| compound | system | functional | remark | result |
|---|---|---|---|---|
| polar orthorhombic (Pca21) Hf0.5Zr0.5O2 with Sr on 3.12% of the cation sites and compensating vacancies on 1.56% of the O sites | (111) film at -2% biaxial strain, one quasi-random Zr16Hf15SrO63 cell, lowest unconstrained path found for polarization reversal in 32 formula units | HSE06 on r²SCAN+rVV10 geometries | not checked against measurements | ΔE_sw (switching barrier) 29.6 meV per formula unit |
| Zn and Zr co-doped wurtzite Al0.75Sc0.25N (2.08% and 2.08% of cation sites, respectively) | zero external stress, single Al34Sc12ZrZnN48 SQS cell, concerted ferroelectric switching via layered hexagonal geometry | r²SCAN+rVV10 | not checked against measurements | ΔE_sw (switching barrier) 115.2 meV per formula unit; relative energy of the reversed state (initial state = 0, dopants not redistributed) 6.7 meV per formula unit; half of the polarisation reversal 2P_s along the c-axis 115.4 μC cm⁻² |
| Zn-doped polar orthorhombic ZrO2 (Pca2₁) with Zn on 3.12% of cation sites and charge-compensating vacancies on 1.56% of O sites | 0% biaxially strained (111) film, disorder represented by a single Zr31ZnO63 SQS, concerted polarization flip via Pbcm as the oxygens pass between cations from one side of their plane to the other | DFT-LDA | not checked against measurements | ΔE_sw (switching barrier) 128.1 meV per formula unit; relative energy of the reversed state (initial state = 0, dopants not redistributed) 0.0 meV per formula unit; half of the polarisation reversal 2P_s along the c-axis 65.9 μC cm⁻² |
| Y,F-codoped polar orthorhombic Hf0.5Zr0.5O2 (Pca2₁) with Y on 12.5% of cation sites and F on 6.25% of anion sites | zero stress, single Hf14Zr14Y4O60F4 SQS, homogeneous polarization switching via the tetragonal phase | DFT (r2SCAN) | not checked against measurements; the tetragonal structure is distorted | ΔE_sw (switching barrier) 51.5 meV per formula unit; relative energy of the reversed state (initial state = 0, dopants not redistributed) 3.4 meV per formula unit; half of the polarisation reversal 2P_s along the c-axis 45.3 μC cm⁻² |
| polar o-HfO2 co-doped on the cation sublattice with Sc (12.5%) and Mo (6.25%) | fully relaxed, one Hf26Sc4Mo2O64 SQS, lowest unconstrained polarization switching pathway found for 32 f.u. | DFT (PBEsol) | not checked against measurements; the saddle is unconfirmed | ΔE_sw (switching barrier) 36.0 meV per formula unit |
| Sr and Zr co-doped wurtzite AlN (8.33% and 8.33% of cation sites, respectively) | fully relaxed, one Al40Sr4Zr4N48 SQS, lowest unconstrained polarization switching pathway found for 48 f.u. | r²SCAN+rVV10 | not checked against measurements | ΔE_sw (switching barrier) 74.2 meV per formula unit |
| wurtzite ZnO with Cd on 8.33% of the cation sites | (0001) film at 0% biaxial strain, one quasi-random Zn44Cd4O48 cell, uniform polarization reversal through the layered hexagonal structure | DFT-LDA | not checked against measurements | ΔE_sw (switching barrier) 262.6 meV per formula unit; relative energy of the reversed state (initial state = 0, dopants not redistributed) 0.0 meV per formula unit; half of the polarisation reversal 2P_s along the c-axis 86.1 μC cm⁻² |
| Mg and Si co-doped wurtzite GaN (8.33% and 8.33% of cation sites, respectively) | (0001) film under -2% biaxial strain, one quasirandom Ga40Mg4Si4N48 supercell, lowest of the unconstrained polarization-reversal paths found, 48 f.u. reversed | DFT-LDA | not checked against measurements | ΔE_sw (switching barrier) 115.7 meV per formula unit |
| Nd-doped polar orthorhombic ZrO2 (Pca2₁) with Nd on 6.25% of cation sites and charge-compensating vacancies on 1.56% of O sites | +2% biaxially strained (001) film, disorder represented by a single Zr30Nd2O63 SQS, concerted polarization flip via Pbcm as the oxygens pass between cations from one side of their plane to the other | HSE06 on r²SCAN+rVV10 geometries | not checked against measurements | ΔE_sw (switching barrier) 173.4 meV per formula unit |
| polar orthorhombic (Pca21) ZrO2 with Zn on 6.25% of the cation sites and Mo on 6.25% of the cation sites | stress-free, one quasi-random Zr28Zn2Mo2O64 cell, uniform polarization reversal through the tetragonal structure | DFT (r2SCAN) | not checked against measurements; probably an upper bound; the tetragonal structure is distorted | ΔE_sw (switching barrier) 13.2 meV per formula unit |
| Si-substituted wurtzite Al0.75Sc0.25N (cation-site fraction 6.25%) with compensating cation vacancies (cation-site fraction 2.08%) | (0001) film under +2% biaxial strain, one quasirandom Al32Sc12Si3N48 supercell, lowest of the unconstrained polarization-reversal paths found, 48 f.u. reversed | DFT-LDA | not checked against measurements | ΔE_sw (switching barrier) 53.2 meV per formula unit |
| wurtzite Al0.75Sc0.25N with O on 6.25% of the anion sites and compensating vacancies on 2.08% of the cation sites | (0001) film at 0% biaxial strain, one quasi-random Al35Sc12N45O3 cell, uniform polarization reversal through the layered hexagonal structure | HSE06 on r²SCAN+rVV10 geometries | not checked against measurements | ΔE_sw (switching barrier) 283.9 meV per formula unit |
| polar orthorhombic (Pca21) HfO2 with Ce on 12.5% of the cation sites | (001) film at +2% biaxial strain, one quasi-random Hf28Ce4O64 cell, lowest unconstrained path found for polarization reversal in 32 formula units | HSE06 on r²SCAN+rVV10 geometries | not checked against measurements; the path passes a structure below both polar states | ΔE_sw (switching barrier) 8.6 meV per formula unit |
| polar o-Hf0.5Zr0.5O2 co-doped on the cation sublattice with La (6.25%) and Ta (6.25%) | (001) epitaxial film, biaxial strain of -2%, alloy modelled by one Hf14Zr14La2Ta2O64 SQS, spatially uniform switching via a tetragonal structure | DFT (r2SCAN) | not checked against measurements | ΔE_sw (switching barrier) 41.5 meV per formula unit; relative energy of the reversed state (initial state = 0, dopants not redistributed) -8.3 meV per formula unit; half of the polarisation reversal 2P_s along the c-axis 55.3 μC cm⁻² |
| Eu-doped polar orthorhombic HfO2 (Pca2₁) with Eu on 6.25% of cation sites and charge-compensating vacancies on 1.56% of O sites | fully relaxed, one Hf30Eu2O63 SQS, lowest unconstrained polarization switching pathway found for 32 f.u. | DFT (r2SCAN) | not checked against measurements | ΔE_sw (switching barrier) 54.0 meV per formula unit |
| Ca and Sn co-doped wurtzite GaN (4.17% and 4.17% of cation sites, respectively) | zero external stress, single Ga44Ca2Sn2N48 SQS cell, concerted ferroelectric switching via layered hexagonal geometry | DFT (r2SCAN) | not checked against measurements | ΔE_sw (switching barrier) 447.8 meV per formula unit; relative energy of the reversed state (initial state = 0, dopants not redistributed) 1.9 meV per formula unit; half of the polarisation reversal 2P_s along the c-axis 129.8 μC cm⁻² |
| polar o-phase (Pca21) Hf0.5Zr0.5O2 containing uncompensated O vacancies at a site concentration of 1.56% | (001) epitaxial film, biaxial strain of 0%, alloy modelled by one Hf16Zr16O63 SQS, spatially uniform switching where the spacer layers turn polar and the polar layers turn into spacers | DFT (PBEsol) | not checked against measurements | ΔE_sw (switching barrier) 61.4 meV per formula unit; relative energy of the reversed state (initial state = 0, dopants not redistributed) 7.8 meV per formula unit; half of the polarisation reversal 2P_s along the c-axis 54.8 μC cm⁻² |
| B4 GaN with 2.08% As occupancy of the anion site | unstressed, Ga48N47As simulation cell, polarization switching of 48 f.u. along the lowest unconstrained path identified | DFT-LDA | not checked against measurements | ΔE_sw (switching barrier) 116.7 meV per formula unit |
| Mg and Si co-doped wurtzite GaN (16.7% and 16.7% of cation sites, respectively) | (0001) film under +2% biaxial strain, one quasirandom Ga32Mg8Si8N48 supercell, lowest of the unconstrained polarization-reversal paths found, 48 f.u. reversed | HSE06 on r²SCAN+rVV10 geometries | not checked against measurements | ΔE_sw (switching barrier) 88.8 meV per formula unit |
| polar orthorhombic (Pca21) HfO2 with La on 6.25% of the cation sites and Nb on 6.25% of the cation sites | (001) film at 0% biaxial strain, one quasi-random Hf28La2Nb2O64 cell, uniform polarization reversal with oxygen crossing the cation planes, through Pbcm | DFT (PBEsol) | not checked against measurements | ΔE_sw (switching barrier) 152.2 meV per formula unit; relative energy of the reversed state (initial state = 0, dopants not redistributed) 1.5 meV per formula unit; half of the polarisation reversal 2P_s along the c-axis 68.6 μC cm⁻² |
| polar orthorhombic (Pca21) Hf0.5Zr0.5O2 with Ce on 12.5% of the cation sites | (111) film at 0% biaxial strain, one quasi-random Hf14Zr14Ce4O64 cell, uniform polarization reversal with the polar and spacer layers swapping roles | DFT (PBEsol) | not checked against measurements | ΔE_sw (switching barrier) 35.8 meV per formula unit; relative energy of the reversed state (initial state = 0, dopants not redistributed) 4.7 meV per formula unit; half of the polarisation reversal 2P_s along the c-axis 48.0 μC cm⁻² |
| Zn and Hf co-doped wurtzite Al0.75Sc0.25N (8.33% and 8.33% of cation sites, respectively) | fully relaxed, one Al28Sc12Hf4Zn4N48 SQS, lowest unconstrained polarization switching pathway found for 48 f.u. | HSE06 on r²SCAN+rVV10 geometries | not checked against measurements | ΔE_sw (switching barrier) 58.5 meV per formula unit |
| Mg and Zr co-doped wurtzite GaN (16.7% and 16.7% of cation sites, respectively) | (0001)-oriented film at +2% epitaxial strain, biaxial, one Ga32Mg8Zr8N48 special quasirandom structure, uniform switching through the hexagonal layered (h-BN-type) phase | HSE06 on r²SCAN+rVV10 geometries | not checked against measurements | ΔE_sw (switching barrier) 246.5 meV per formula unit |
| wurtzite AlN with Zn on 16.7% of the cation sites and Zr on 16.7% of the cation sites | (0001) film at -3% biaxial strain, one quasi-random Al32Zn8Zr8N48 cell, lowest unconstrained path found for polarization reversal in 48 formula units | r²SCAN+rVV10 | not checked against measurements | ΔE_sw (switching barrier) 64.0 meV per formula unit |
| polar orthorhombic (Pca21) Hf0.5Zr0.5O2 with Ba on 6.25% of the cation sites and compensating vacancies on 3.12% of the O sites | (111) film at +2% biaxial strain, one quasi-random Hf15Zr15Ba2O62 cell, uniform polarization reversal with oxygen crossing the cation planes, through Pbcm | DFT-LDA | not checked against measurements; the polar phase is strongly distorted | ΔE_sw (switching barrier) 140.5 meV per formula unit; relative energy of the reversed state (initial state = 0, dopants not redistributed) 11.5 meV per formula unit; half of the polarisation reversal 2P_s along the c-axis 70.6 μC cm⁻² |
| Mg and Zr co-doped wurtzite AlN (8.33% and 8.33% of cation sites, respectively) | (0001)-oriented film at +1% epitaxial strain, biaxial, one Al40Mg4Zr4N48 special quasirandom structure, uniform switching through the hexagonal layered (h-BN-type) phase | DFT (PBEsol) | not checked against measurements | ΔE_sw (switching barrier) 222.9 meV per formula unit; relative energy of the reversed state (initial state = 0, dopants not redistributed) 2.3 meV per formula unit; half of the polarisation reversal 2P_s along the c-axis 116.7 μC cm⁻² |
| Zn-doped polar orthorhombic Hf0.5Zr0.5O2 (Pca2₁) with Zn on 3.12% of cation sites and charge-compensating vacancies on 1.56% of O sites | (001) film under +2% biaxial strain, one quasirandom Zr16Hf15ZnO63 supercell, lowest of the unconstrained polarization-reversal paths found, 32 f.u. reversed | HSE06 on r²SCAN+rVV10 geometries | not checked against measurements; the path passes a structure below both polar states; its saddle is one of uniform reversal | ΔE_sw (switching barrier) 9.8 meV per formula unit |
| polar orthorhombic (Pca21) HfO2 with Be on 3.12% of the cation sites and compensating vacancies on 1.56% of the O sites | (111) film at 0% biaxial strain, one quasi-random Hf31BeO63 cell, uniform polarization reversal through the tetragonal structure | DFT-LDA | not checked against measurements; the tetragonal structure is distorted | ΔE_sw (switching barrier) 52.2 meV per formula unit; relative energy of the reversed state (initial state = 0, dopants not redistributed) 4.4 meV per formula unit; half of the polarisation reversal 2P_s along the c-axis 53.2 μC cm⁻² |
| polar o-HfO2 co-doped on the cation sublattice with Sc (6.25%) and Mo (3.12%) | zero stress, single Hf29Sc2MoO64 SQS, homogeneous polarization switching via the tetragonal phase | DFT-LDA | not checked against measurements | ΔE_sw (switching barrier) 66.2 meV per formula unit; relative energy of the reversed state (initial state = 0, dopants not redistributed) -2.1 meV per formula unit; half of the polarisation reversal 2P_s along the c-axis 57.0 μC cm⁻² |
| wurtzite GaN with Zn on 25% of the cation sites and Sn on 25% of the cation sites | stress-free, one quasi-random Ga24Zn12Sn12N48 cell, uniform polarization reversal through the layered hexagonal structure | DFT-LDA | not checked against measurements | ΔE_sw (switching barrier) 349.0 meV per formula unit; relative energy of the reversed state (initial state = 0, dopants not redistributed) 1.1 meV per formula unit |
| Sc-substituted wurtzite ZnO (cation-site fraction 12.5%) with compensating cation vacancies (cation-site fraction 6.25%) | zero external stress, single Zn39Sc6O48 SQS cell, concerted ferroelectric switching via layered hexagonal geometry | r²SCAN+rVV10 | not checked against measurements | ΔE_sw (switching barrier) 42.9 meV per formula unit; relative energy of the reversed state (initial state = 0, dopants not redistributed) 14.2 meV per formula unit |
| Ba-doped polar orthorhombic HfO2 (Pca2₁) with Ba on 6.25% of cation sites and charge-compensating vacancies on 3.12% of O sites | (001) film under 0% biaxial strain, one quasirandom Hf30Ba2O62 supercell, lowest of the unconstrained polarization-reversal paths found, 32 f.u. reversed | DFT (PBEsol) | not checked against measurements | ΔE_sw (switching barrier) 26.4 meV per formula unit |